First-principles data

Task: estimate the r²SCAN+rVV10 with HSE06 band edges result for a WN(0001) contact to Sr4P2O(001) (remark: this method failed a lab check: a barrier's change between two metals on one substrate).
Answer: n-type Schottky barrier height 0.266 eV and p-type Schottky barrier height 1.64 eV

Task: estimate the r²SCAN+rVV10 with HSE06 band edges result for a CoSi2(110) contact to Ho2O3(110) (remark: this method failed a lab check: a barrier's change between two metals on one substrate; 4f levels left out).
Answer: n-type Schottky barrier height 1.87 eV and p-type Schottky barrier height 3.66 eV

Task: estimate the r²SCAN+rVV10 with HSE06 band edges result for Ir(001) on TiO2(101) (rutile structure).
Answer: n-type Schottky barrier height 1.20 eV

Task: estimate the r²SCAN with HSE06 band edges result for Sc3Si5 on InGaP2(001) (remark: this method failed a lab check: a barrier's change between two contacts on one III–V crystal; this method failed a lab check: a barrier's change between two nitrides or other such compounds on Si or Ge).
Answer: n-type Schottky barrier height 0.610 eV and p-type Schottky barrier height 1.12 eV

Q: What does r²SCAN+rVV10 with HSE06 band edges give for a Mg(10-11) contact to Ge3N4(10-10) (remark: this method failed a lab check: a barrier's change between two metals on one substrate)?
A: The n-type Schottky barrier height is 1.12 eV and the p-type Schottky barrier height is 2.70 eV.

Q: What does r²SCAN with hybrid band edges give for amorphous Si0.6Sc0.4O1.8 on GaN (remark: a learned potential made the glass; this method failed a lab check: barrier for electrons)?
A: The conduction band step from GaN to Si0.6Sc0.4O1.8 is 3.22 eV.

Q: What does r²SCAN+rVV10 with HSE06 band edges give for a cubic La(111) contact to rhombohedral Al2O3(0001), fit 2 (remark: this method failed a lab check: a barrier's change between two metals on one substrate)?
A: The n-type Schottky barrier height is 3.46 eV and the p-type Schottky barrier height is 4.74 eV.

Q: What does r²SCAN with HSE06 band edges give for the interface between Mo3Si and AlGaAs2(001) (remark: this method failed a lab check: a barrier's change between two contacts on one III–V crystal; this method failed a lab check: a barrier's change between two nitrides or other such compounds on Si or Ge)?
A: The n-type Schottky barrier height is 0.845 eV and the p-type Schottky barrier height is 0.894 eV.

Task: estimate the r²SCAN with HSE06 band edges result for the interface between NiSi2 and Si(100).
Answer: n-type Schottky barrier height 0.265 eV and p-type Schottky barrier height 0.854 eV
Experiment gives NiSi2 on Si a Schottky barrier for electrons of 0.67 eV (n-type) and a Schottky barrier for holes of 0.47 eV (single crystal, film, (111) face, type A epitaxial NiSi2).

Task: estimate the r²SCAN+rVV10 with HSE06 band edges result for the single-layer PtS2/Co(0001) interface (remark: this method failed a lab check: a barrier's change between two contacts, against spectra).
Answer: n-type Schottky barrier height 1.20 eV and p-type Schottky barrier height 1.45 eV

Q: What does r²SCAN+rVV10 with HSE06 band edges give for Fm-3m ThN(100) on I4/mcm Ba3TiS5(001) (remark: this method failed a lab check: a barrier's change between two metals on one substrate)?
A: The n-type Schottky barrier height is 0.163 eV and the p-type Schottky barrier height is 2.04 eV.

Q: What does r²SCAN+rVV10 with HSE06 band edges give for a ZrSi2(010) contact to PbZrO3(001) (remark: this method failed a lab check: a barrier's change between two metals on one substrate)?
A: The n-type Schottky barrier height is 0.434 eV and the p-type Schottky barrier height is 3.10 eV.

Q: What does r²SCAN+rVV10 with HSE06 band edges give for a Ti3AlC(100) contact to cubic ZnS(110) (remark: this method failed a lab check: a barrier's change between two metals on one substrate)?
A: The n-type Schottky barrier height is 0.836 eV and the p-type Schottky barrier height is 2.57 eV.

Q: What does r²SCAN+rVV10 with HSE06 band edges give for an AuZn(100) contact to Si2CN4(100) (remark: this method failed a lab check: a barrier's change between two metals on one substrate)?
A: The n-type Schottky barrier height is 3.10 eV and the p-type Schottky barrier height is 2.66 eV.

Task: estimate the r²SCAN+rVV10 with HSE06 band edges result for an Al(111) contact to Al4C3(0001) (remark: this method failed a lab check: a barrier's change between two metals on one substrate).
Answer: n-type Schottky barrier height 0.962 eV and p-type Schottky barrier height 1.18 eV

Task: estimate the r²SCAN+rVV10 with HSE06 band edges result for P63/mmc Hf2S(0001) on P63/mmc InSe(0001) (remark: this method failed a lab check: a barrier's change between two metals on one substrate).
Answer: n-type Schottky barrier height 0.703 eV and p-type Schottky barrier height 0.419 eV

Q: What does r²SCAN+rVV10 with HSE06 band edges give for an Ag(111) contact to FeSi2(201) (remark: this method failed a lab check: a barrier's change between two metals on one substrate)?
A: The n-type Schottky barrier height is 1.14 eV and the p-type Schottky barrier height is 0.484 eV.

Q: What does r²SCAN+rVV10 with HSE06 band edges give for Pnma Ni3B(001) on Pmn21 Cu2CdSiSe4(110) (remark: this method failed a lab check: a barrier's change between two metals on one substrate)?
A: The n-type Schottky barrier height is 0.474 eV and the p-type Schottky barrier height is 1.10 eV.

Task: estimate the r²SCAN with HSE06 band edges result for the interface between NiGe and GaAs(110) (remark: this method failed a lab check: a barrier's change between two contacts on one III–V crystal; this method failed a lab check: a barrier's change between two nitrides or other such compounds on Si or Ge).
Answer: n-type Schottky barrier height 0.668 eV and p-type Schottky barrier height 0.557 eV

Q: What does r²SCAN+rVV10 with HSE06 band edges give for a Nb3Te4(10-10) contact to rhombohedral LaAlO3(11-20), fit 2 (remark: this method failed a lab check: a barrier's change between two metals on one substrate)?
A: The n-type Schottky barrier height is 1.11 eV and the p-type Schottky barrier height is 4.13 eV.

Task: estimate the r²SCAN+rVV10 with HSE06 band edges result for a Pt(111) contact to ilmenite-type CaSnO3(0001) (remark: this method failed a lab check: a barrier's change between two metals on one substrate).
Answer: n-type Schottky barrier height 2.77 eV and p-type Schottky barrier height 2.03 eV

Task: estimate the r²SCAN+rVV10 with HSE06 band edges result for a Ti5Si3(0001) contact to TeO2(110) (remark: this method failed a lab check: a barrier's change between two metals on one substrate).
Answer: n-type Schottky barrier height 1.29 eV and p-type Schottky barrier height 2.83 eV

Q: What does r²SCAN+rVV10 with HSE06 band edges give for a CuTe(001) contact to NbBO4(100) (remark: this method failed a lab check: a barrier's change between two metals on one substrate)?
A: The n-type Schottky barrier height is 0.468 eV and the p-type Schottky barrier height is 3.84 eV.

Task: estimate the r²SCAN+rVV10 with HSE06 band edges result for a ScNi2(100) contact to InGaO3(10-12) (remark: this method failed a lab check: a barrier's change between two metals on one substrate).
Answer: n-type Schottky barrier height -0.511 eV and p-type Schottky barrier height 3.81 eV

Q: What does r²SCAN+rVV10 with HSE06 band edges give for Fm-3m Pd(100) on Fm-3m MgO(100) (remark: this method failed a lab check: a barrier's change between two metals on one substrate)?
A: The n-type Schottky barrier height is 3.92 eV and the p-type Schottky barrier height is 2.78 eV.

Q: What does r²SCAN+rVV10 with HSE06 band edges give for a RuAl(110) contact to AgAlO2(10-10) (remark: this method failed a lab check: a barrier's change between two metals on one substrate)?
A: The n-type Schottky barrier height is 0.852 eV and the p-type Schottky barrier height is 2.02 eV.

Task: estimate the r²SCAN+rVV10 with HSE06 band edges result for P63/mcm Sc5Si3(10-10) on Pnma GdScO3(001) (remark: this method failed a lab check: a barrier's change between two metals on one substrate; 4f levels left out).
Answer: n-type Schottky barrier height 2.27 eV and p-type Schottky barrier height 4.01 eV

Q: What does r²SCAN with hybrid band edges give for the B0.7Ge0.3O1.65–4H-SiC interface (remark: a learned potential made the glass; this method failed a lab check: barrier for electrons)?
A: The conduction band step from 4H-SiC to B0.7Ge0.3O1.65 is 2.47 eV.

Q: What does r²SCAN+rVV10 with HSE06 band edges give for C2/m CuAl(11-2) on R-3m KYS2(10-14) (remark: this method failed a lab check: a barrier's change between two metals on one substrate)?
A: The n-type Schottky barrier height is 0.845 eV and the p-type Schottky barrier height is 2.41 eV.

Q: What does r²SCAN with hybrid band edges give for the Mg2Nb2O7–GaN interface (remark: a learned potential made the glass; this method failed a lab check: barrier for electrons)?
A: The conduction band step from GaN to Mg2Nb2O7 is 1.04 eV.

Task: estimate the r²SCAN+rVV10 with HSE06 band edges result for a CoSi2(110) contact to B6O(01-12) (remark: this method failed a lab check: a barrier's change between two metals on one substrate).
Answer: n-type Schottky barrier height 1.23 eV and p-type Schottky barrier height 1.58 eV

Task: estimate the r²SCAN+rVV10 with HSE06 band edges result for a ZrSiS(001) contact to Rb2PaF7(20-1) (remark: this method failed a lab check: a barrier's change between two metals on one substrate).
Answer: n-type Schottky barrier height 0.427 eV and p-type Schottky barrier height 5.50 eV